Computed values

Compound & Symmetry & System & Functional & Remark & Result \\
\hline
adsorption structure of F2 on dehydrated a-SiO2 bearing 1.4 free OH nm⁻² and strained, surface-exposed silicon atoms & - & coverage 0.69 × 10¹⁴ cm⁻², molecular state & rev-vdW-DF2//r²SCAN+rVV10 & the same calculation in r2SCAN+rVV10 missed its lab check; one small patch, and a learned potential made the glass; the surface is metastable, as it has a lower form; at best metastable, as a reacted form is lower in r2SCAN+rVV10 & E_ads (negative for stable adsorption) -0.21 eV \\
the gas-phase dissociative electron attachment e⁻ + SF2Br → SFBr⁻ + F & - & - & ωB97M-V//ωB97X-D3(BJ) & not checked against measurements & reaction threshold energy from thermochemistry at 0 K 0.21 eV \\
gas-phase dissociative electron attachment e⁻ + GeMe3(NC4H8) → GeMe3 + NC4H8⁻ & - & ligand: pyrrolidino & ωB97M-V//ωB97X-D3(BJ) & not checked against measurements & reaction threshold energy from thermochemistry at 0 K 2.72 eV \\
L12 Ir3Ti & - & r2SCAN-relaxed structure & LAK + Boltzmann transport with a constant mean free path & the same calculation in r2SCAN missed its lab check & low-field ordinary Hall constant at 295 K (positive if hole-like) 1.85 ×10⁻¹⁰ m³/C \\
W on Pd's site in amorphous Pd78Cu6Si16 & - & mean over sites & RPBE on r²SCAN geometries & not checked against measurements; a learned potential made the glass; sites were chosen for an easy hop of the host's atom & migration barrier into a neighboring Pd vacancy 0.47 eV \\
Ti(N(CH3)2)N adsorbed on N/Ti-terminated TiN(100) & - & - & rev-vdW-DF2 & - & net charge of the adsorbed species by Bader analysis -0.34 e; adsorption-induced work function change at a coverage of one adsorbate per 1.07 nm² 0.09 eV; maximum harmonic vibrational wavenumber of the adsorbate 3026 1/cm \\
Rh2CaB2 & Fddd, orthorhombic & r2SCAN-relaxed structure, a < b < c & r²SCAN+SOC + Boltzmann transport with a constant mean free path & the same calculation in r2SCAN missed its lab check & low-field ordinary Hall constant at 295 K for a field applied along the a direction (positive if hole-like) 22.4 ×10⁻¹⁰ m³/C; initial slope dρ_H/dB of the ordinary Hall resistivity for B ∥ b at 295 K (negative if electron-like) 6.18 ×10⁻¹⁰ m³/C; low-field ordinary RH (295 K, H ∥ c) -5.23 ×10⁻¹⁰ m³/C; orientation-averaged normal Hall coefficient at 295 K (low field, negative for n-type conduction) 7.78 ×10⁻¹⁰ m³/C \\
cuprite (copper(I) oxide) & - & chlorine–vacancy defect pair (Cl(O)–V(O)), charge +1, atom: Cu with 1 Cl at 2.28 Å and 3 Cu at 2.38 to 2.39 Å, 1.2 Å from the defect & PBEsol ΔSCF on r²SCAN geometries & such values missed their lab check, which had only other elements & Cu 2p XPS chemical shift relative to the defect-free host 0.77 eV \\